First-principles data

Task: estimate the r2SCAN meta-GGA result for Ga2 Ta1 (No. 63).
Answer: number of electrons in occupied 5d states per Ta atom 4.2, occupied Ta 5d band center relative to the Fermi level -2.36 eV, number of electrons in occupied 4s states per Ga atom 1.0, occupied Ga 4s band center relative to the Fermi level -6.75 eV, number of electrons in occupied 4p states per Ga atom 2.1 and occupied Ga 4p band center relative to the Fermi level -3.77 eV

Q: What does r2SCAN meta-GGA give for Mn1 O1 Se6 Y4 (No. 186)?
A: The number of electrons in occupied 4p states per Se atom is 4.7 and the occupied Se 4p band center relative to the valence band maximum is -2.39 eV.

Q: What does r2SCAN meta-GGA give for Ru1 Ta3 W1 (No. 63)?
A: The real part of the dielectric function at 633 nm is 6.8 and the imaginary part of the dielectric constant at a wavelength of 633 nm is 39.

Q: What does r2SCAN meta-GGA give for Ru5 Ta3 (No. 55)?
A: The ΔHf is -0.4 eV per atom.

Q: What does r2SCAN meta-GGA give for Mo6 Nb1 V2 (No. 2)?
A: The perceptual lightness L* is 82, the color coordinate a* is -1, the CIELAB b* is 3 and the colour coordinate C* (CIELAB) is 3.

Task: estimate the r²SCAN shifted to the HSE06 gap result for Mn1 N4 W1 Zn2 (No. 121).
Answer: computed absorption onset relative to the band gap 0.52 eV, threshold energy for direct absorption of 10 per micrometer 3.11 eV, coefficient of direct absorption for 589 nm light 0.00 per μm and ideal solar conversion efficiency of a 0.5 micron thick PV cell without phonon-assisted absorption 5.0 %

Task: estimate the r2SCAN meta-GGA result for Al2 Ba1 Ni2 (No. 129).
Answer: real part of the dielectric function at 633 nm -7.7 and imaginary part of the dielectric constant at a wavelength of 633 nm 14

Q: What does r2SCAN meta-GGA give for Au1 Ba2 La1 O6 (No. 225)?
A: The bulk modulus K is 130 GPa.

Task: estimate the r2SCAN meta-GGA result for Ca1 Cu4 Y1 (No. 71).
Answer: reflectance at 450 nm 51 %, reflectance at 550 nm 56 %, reflectance at 633 nm 71 % and reflectance at 650 nm 71 %

Q: What does r2SCAN meta-GGA give for Y6PtIn2 (P-62m)?
A: The d ln M/d ln V is -0.12 and the bulk modulus (K) is 59.6 GPa.

Q: What does r²SCAN+rVV10 give for Ba1 Er2 Se4 (No. 62)?
A: The bulk modulus K is 60 GPa.

Q: What does r2SCAN meta-GGA give for Ca1 Cu2 Ga2 Sc1 (No. 164) (remark: metallic, and in good metals electrons carry most of the heat)?
A: The κel at 300 K from the Wiedemann–Franz relation is 42 W/m-K, the bulk/shear modulus ratio is 1.51, the speed of longitudinal sound waves is 5.06 km/s, the S-wave velocity VS is 3.00 km/s, the average speed of sound is 3.32 km/s, the Debye temperature is 374 K and the minimum lattice thermal conductivity is 0.88 W/m-K.